Calculated properties

cubic SnPb₃SeS₃ (Pm3̄m, No. 221); r2SCAN meta-GGA (remark: doubtful: it includes the strain energy of another functional's geometry); ΔHf: -0.60 eV/atom
monoclinic GaSc₂SbSeTe₅ (Pm, No. 6); r2SCAN meta-GGA (remark: doubtful: it includes the strain energy of another functional's geometry); ΔHf: -0.86 eV/atom
tetragonal Na₂Au (I4/mcm, No. 140); vdW-DF-cx (remark: doubtful: it includes the strain energy of another functional's geometry); ΔHf: -0.19 eV/atom
cubic KRb₂Bi (F4̄3m, No. 216); PBE+D3; ΔHf: -0.37 eV/atom
monoclinic Ba₂MnO₃ (C2/c, No. 15); r²SCAN+rVV10 (remark: not the ground state; doubtful: it includes the strain energy of another functional's geometry); ΔHf: -2.59 eV/atom
monoclinic Ga₆PAs₂Sb₃ (Pm, No. 6); DFT-LDA; ΔHf: -0.22 eV/atom
hexagonal ThCoPb (P6̄2m, No. 189); PET-OMat-S (machine-learned potential); ΔHf: -0.26 eV/atom
In₂Ga₂SeS₃, two-dimensional (2D) nanosheet; PBEsol+D3 (remark: doubtful: it includes the strain energy of another functional's geometry); ΔHf: -0.56 eV/atom
orthorhombic PdPt₂Au₂Ag (Amm2, No. 38); PET-OMat-S (machine-learned potential); ΔHf: -0.02 eV/atom
orthorhombic CoNi₂Cu (Pmm2, No. 25); GGA-PBEsol; ΔHf: 0.06 eV/atom
hexagonal Zr₃CuAu₃Pb₂ (P6̄2m, No. 189); optB88-vdW; ΔHf: -0.15 eV/atom
trigonal WSSe (P3̄m1, No. 164); rSCAN (remark: doubtful: it includes the strain energy of another functional's geometry); ΔHf: -0.74 eV/atom